First-principles data

* CdHg₂Se₃ (Cc, monoclinic): DFT (PBEsol) formation energy from the elements -0.34 eV atom⁻¹